DFT results

| Compound | Space group | Case | Functional | Result | experimental value |
|---|---|---|---|---|---|
| Ca3Po4Sr | Pm-3m, cubic | - | PBEsol | elastic stiffness constant C44 14.57 GPa; Poisson's ratio (Hill) 0.251; v_L (polycrystal) 3.179 km s⁻¹; transverse sound velocity v_t of the polycrystalline aggregate 1.834 km s⁻¹; Θ_D (elastic) 185.4 K | - |
| AlAs2In4N3 | Cm, monoclinic | +1% [010] uniaxial strain | LDA | DOS within ~0.2 eV of E_F 0.075 states/eV per atom | - |
| MoZr7 | I4/mmm, tetragonal | - | EAM (force field) | elastic stiffness constant C11 204.3 GPa; elastic stiffness constant C12 32.74 GPa; elastic stiffness constant C13 115.8 GPa; elastic stiffness constant C33 138.4 GPa; elastic stiffness constant C44 75.18 GPa | - |
| zinc(II) selenide | P63/mmc, hexagonal | - | r2SCAN | formation energy per atom -0.52 eV atom⁻¹ | ZnSe (F-43m): formation enthalpy = -163 kJ/mol (298 K) |
| Ag4InGa | Cmcm | -0.5% biaxial strain in the (100) plane | r2SCAN | DOS within ~0.4 eV of E_F 0.224 states/eV per atom; ΔE vs. the undeformed cell 0.409 meV atom⁻¹; average in-plane stress (tensile positive) -0.851 GPa | - |
| NbPt2S4Te2 | C2/m, monoclinic | - | rev-vdW-DF2 | cell volume per atom 22.2 Å3/atom | - |
| Mg2Zn3SSe4 | R3m | +3% biaxial strain in the (10-10) plane, other dimensions held | r2SCAN | CBM effective mass 0.17 m₀ | - |
| BeTe2Zn | P-4m2, tetragonal | +1.5% (001) biaxial strain, out-of-plane dimension fixed | PET-OMat-S+D3(BJ) (machine-learned potential) | ΔE vs. the undeformed cell 4.144 meV atom⁻¹; average in-plane stress (tensile positive) 1.705 GPa | - |
| PtP | R-3m | -1.5% biaxial strain in the (0001) plane | r2SCAN | DOS within ~0.2 eV of E_F 0.535 states/eV per atom; average Fermi velocity 6.060 10⁵ m/s; ΔE vs. the undeformed cell 4.586 meV atom⁻¹; average in-plane stress (tensile positive) -2.688 GPa | - |
| Ca3PbSe4 | P4/mmm, tetragonal | - | r2SCAN | cell volume per atom 27.2 Å3/atom | - |
| Ge2N2O | Cmc21, orthorhombic | +0.75% [100] uniaxial strain | r2SCAN | ΔE vs. the undeformed cell 0.298 meV atom⁻¹; uniaxial normal stress (compression negative) 1.275 GPa | - |
| CCdCr2 | R3m, rhombohedral | - | MACE-MPA-0 (machine-learned potential) | lowest q = 0 optical phonon frequency ν_opt (minus sign if imaginary) 73.84 cm⁻¹ | - |